First-principles data

Si-terminated fluorite NiSi2(111) under a thin melt-quenched TiN layer, 44 at./nm² overlayer, 2-sample average, terminating plane 0.78 Å above the next (Ni) plane as cut, in-plane cell area 151 Å²; r2SCAN (remark: a learned potential made the layer); average Ni–Ti bond length between deposited atoms and the substrate 2.85 Å; average Si–N bond length between deposited atoms and the substrate 1.80 Å; average Si–Ti bond length between deposited atoms and the substrate 2.73 Å